the aqueous half-reaction [SnF3(OH)3]²⁻ + 2 H⁺ + 2 e⁻ ⇌ [SnF3(OH)]²⁻ + 2 H2O was studied in r²SCAN-D4/SMD//B3LYP-D4 with no outer waters (remark: the same calculation in ωB97M-V/SMD missed its lab check; the method's mean absolute error on like measurements is 0.26 V), where its standard reduction potential vs. SHE equals -0.17 V.
Within ωB97M-V/SMD//B3LYP-D4 with 12 explicit outer waters, the aqueous half-reaction [CrF2(H2O)4]⁺ + e⁻ ⇌ [CrF2(H2O)3] + H2O (remark: the method's mean absolute error on like measurements is 0.19 V) is found to have a standard reduction potential vs. SHE of -0.58 V.
the aqueous half-reaction [RuO3(OH)(H2O)] + H⁺ + e⁻ ⇌ [RuO(OH)4] was studied in ωB97M-V/SMD//B3LYP-D4 with no outer waters (remark: this method missed its lab check; the method's mean absolute error on like measurements is 0.49 V), where its standard reduction potential vs. SHE equals 2.01 V.
Within PBE0-D3(BJ)/SMD//B3LYP-D4 with 12 explicit outer waters, the aqueous half-reaction [Cu(NH2OH)(H2O)5]²⁺ + e⁻ ⇌ [Cu(NH2OH)(H2O)3]⁺ + 2 H2O (ligand, in any protonation state: hydroxylamine) (remark: the method's mean absolute error on like measurements is 0.19 V) is found to have a standard reduction potential vs. SHE of 0.38 V.
Within LC-ωPBE-D3(BJ)/SMD//B3LYP-D4 with no outer waters, the aqueous half-reaction [VO(OH)(H2O)4]⁺ + H⁺ + e⁻ ⇌ [V(OH)2(H2O)4]⁺ (remark: the same calculation in ωB97M-V/SMD missed its lab check; the method's mean absolute error on like measurements is 0.44 V) is found to have a standard reduction potential vs. SHE of 0.59 V.
Within ωB97M-V/SMD//B3LYP-D4 with no outer waters, the aqueous half-reaction [VOF3(OH)(H2O)]⁻ + H⁺ + e⁻ ⇌ [VOF3(H2O)]⁻ + H2O (remark: this method missed its lab check; the method's mean absolute error on like measurements is 0.49 V) is found to have a standard reduction potential vs. SHE of 1.23 V.
Within PBE0-D3(BJ)/SMD//B3LYP-D4 with no outer waters and a literature proton hydration energy, the aqueous half-reaction [Fe(C6H4O2)(H2O)4]⁺ + e⁻ ⇌ [Fe(C6H4O2)(H2O)4] (ligand, in any protonation state: catecholate) (remark: the same calculation in ωB97M-V/SMD missed its lab check; the method's mean absolute error on like measurements is 0.38 V; a ligand is largely a radical, so the oxidation state is only formal) is found to have a standard reduction potential vs. SHE of -0.01 V.
the aqueous half-reaction [CeF3(H2O)5]⁺ + e⁻ ⇌ [CeF3(H2O)3] + 2 H2O was studied in ωB97M-V/C-PCM//B3LYP-D4 with no outer waters and a literature proton hydration energy (remark: the same calculation in ωB97M-V/SMD missed its lab check), where its standard reduction potential vs. SHE equals 1.10 V.
the aqueous half-reaction [MoOF2(OH)(H2O)2] + H⁺ + e⁻ ⇌ [MoF2(OH)2(H2O)2] was studied in ωB97M-V/SMD//B3LYP-D4 with no outer waters (remark: this method missed its lab check; the method's mean absolute error on like measurements is 0.49 V; a structure keeps a stray imaginary mode), where its standard reduction potential vs. SHE equals -0.13 V.
Within DLPNO-CCSD(T)/CBS//B3LYP-D4 plus ωB97M-V/SMD solvation with no outer waters and a literature proton hydration energy, the aqueous half-reaction [Sn(OH)2(H2O)4]²⁺ + 2 e⁻ ⇌ [Sn(OH)2(H2O)] + 3 H2O (remark: the same calculation in ωB97M-V/SMD missed its lab check; the method's mean absolute error on like measurements is 0.29 V) is found to have a standard reduction potential vs. SHE of 0.45 V.
Within ωB97M-V/SMD//B3LYP-D4 with no outer waters, the aqueous half-reaction [Ce(OH)3(H2O)4]⁺ + H⁺ + e⁻ ⇌ [Ce(OH)2(H2O)5]⁺ (remark: this method missed its lab check; the method's mean absolute error on like measurements is 0.49 V) is found to have a standard reduction potential vs. SHE of 1.26 V.
the aqueous half-reaction [SnCl2(H2O)4]²⁺ + 2 e⁻ ⇌ [SnCl2(H2O)2] + 2 H2O was studied in r²SCAN-D4/SMD//B3LYP-D4 with no outer waters and a literature proton hydration energy (remark: the same calculation in ωB97M-V/SMD missed its lab check; the method's mean absolute error on like measurements is 0.26 V), where its standard reduction potential vs. SHE equals 0.80 V.
the aqueous half-reaction [CeO(H2O)6]²⁺ + 2 H2O + H⁺ + e⁻ ⇌ [Ce(OH)(H2O)8]²⁺ was studied in r²SCAN-D4/SMD//B3LYP-D4 with 12 explicit outer waters (remark: the method's mean absolute error on like measurements is 0.30 V; Ce's f orbital was held fixed, which can move it by several kJ/mol), where its standard reduction potential vs. SHE equals 0.83 V.
Within PBE0-D3(BJ)/SMD//B3LYP-D4 with 12 explicit outer waters, the aqueous half-reaction [RuF3(OH)(H2O)2] + H⁺ + e⁻ ⇌ [RuF3(H2O)3] (remark: the method's mean absolute error on like measurements is 0.19 V) is found to have a standard reduction potential vs. SHE of 0.86 V.
the aqueous half-reaction [RuOF3(OH)(H2O)] + 2 H⁺ + 2 e⁻ ⇌ [RuF3(OH)(H2O)2] was studied in LC-ωPBE-D3(BJ)/SMD//B3LYP-D4 with no outer waters (remark: the same calculation in ωB97M-V/SMD missed its lab check; the method's mean absolute error on like measurements is 0.44 V), where its standard reduction potential vs. SHE equals 1.85 V.
the aqueous half-reaction [Cu(C4H4O6)(H2O)3] + e⁻ ⇌ [Cu(C4H4O6)(H2O)2]⁻ + H2O (ligand, in any protonation state: L-tartrate) was studied in LC-ωPBE-D3(BJ)/SMD//B3LYP-D4 with no outer waters and a literature proton hydration energy (remark: the same calculation in ωB97M-V/SMD missed its lab check; the method's mean absolute error on like measurements is 0.44 V), where its standard reduction potential vs. SHE equals 0.22 V.
Within r²SCAN-D4/SMD//B3LYP-D4 with 12 explicit outer waters, the aqueous half-reaction [MnCl(H2O)5]²⁺ + e⁻ ⇌ [MnCl(H2O)5]⁺ (remark: the method's mean absolute error on like measurements is 0.30 V) is found to have a standard reduction potential vs. SHE of 0.91 V.
Within LC-ωPBE-D3(BJ)/SMD//B3LYP-D4 with no outer waters and a literature proton hydration energy, the aqueous half-reaction [VOF2(HF)2(H2O)]⁺ + e⁻ ⇌ [VF4(H2O)2] (remark: the same calculation in ωB97M-V/SMD missed its lab check; the method's mean absolute error on like measurements is 0.44 V) is found to have a standard reduction potential vs. SHE of 2.89 V.
Within ωB97M-V/C-PCM//B3LYP-D4 with no outer waters and a literature proton hydration energy, the aqueous half-reaction [VF(H2O)5]²⁺ + e⁻ ⇌ [VF(H2O)5]⁺ (remark: the same calculation in ωB97M-V/SMD missed its lab check) is found to have a standard reduction potential vs. SHE of 0.38 V.
Within ωB97M-V/SMD//B3LYP-D4 with no outer waters and a literature proton hydration energy, the half-reaction [Pd(OH)$_3$(H$_2$O)$_3$]⁺(aq) + 2 e⁻ → [Pd(OH)$_3$(H$_2$O)]⁻(aq) + 2 H$_2$O (remark: this method missed its lab check; the method's mean absolute error on like measurements is 0.49 V) is found to have a standard reduction potential vs. SHE of 1.36 V.
the one-electron reduction of [VOF(H$_2$O)$_4$]⁺ to [VF(OH)(H$_2$O)$_4$]⁺ with uptake of one H⁺ in water was studied in LC-ωPBE-D3(BJ)/SMD//B3LYP-D4 with no outer waters (remark: the same calculation in ωB97M-V/SMD missed its lab check; the method's mean absolute error on like measurements is 0.44 V), where its standard reduction potential vs. SHE equals 0.60 V.
the aqueous half-reaction [PtCl2(OH)3(H2O)]⁻ + 2 H⁺ + 2 e⁻ ⇌ [PtCl2(OH)(H2O)]⁻ + 2 H2O was studied in ωB97M-V/SMD//B3LYP-D4 with 12 explicit outer waters plus a DLPNO-CCSD(T) correction found without them (remark: the method's mean absolute error on like measurements is 0.09 V), where its standard reduction potential vs. SHE equals 1.02 V.
Within ωB97M-V/SMD//B3LYP-D4 with 12 explicit outer waters, the aqueous half-reaction [RuO(H2O)5]²⁺ + e⁻ ⇌ [Ru(OH)2(H2O)4]⁺ (remark: the method's mean absolute error on like measurements is 0.19 V) is found to have a standard reduction potential vs. SHE of 1.09 V.
Within r²SCAN-D4/SMD//B3LYP-D4 with 12 explicit outer waters, the aqueous half-reaction [NiF3(H2O)3] + e⁻ ⇌ [NiF3(H2O)3]⁻ (remark: the method's mean absolute error on like measurements is 0.30 V) is found to have a standard reduction potential vs. SHE of 1.97 V.